Br-adsorbed Pd(111) (θ = 7.6 Br/nm², initially adsorbate-free surface), 0.79 nm² slab cell
functional: r2SCAN+rVV10
remark: a rebuilt layer, which a real surface needn't reach; from a provisional projection; its electronic state is in doubt; r2SCAN+rVV10's magnetism here may be an artefact
mean Br-Pd ICOHP for added Br bonded to 3 Pd: -1.43 eV
mean Br-Pd bond order (ICOBI) for added Br bonded to 3 Pd: 0.24